First-principles data

| Compound | Space group | System | Functional | EA − EV for N [eV] | Deepest defect energy level (above the VBM or below the CBM, whichever is closer) [eV] |
|---|---|---|---|---|---|
| In2AsO4I | P-1 | N on O's site | r2SCAN+rVV10, against HSE06's band edges | 1.18 | 1.18 |
| MgBe4TeSe4 | Cc | N on Se's site | r2SCAN+rVV10, against HSE06's band edges | 0.54 | 0.54 |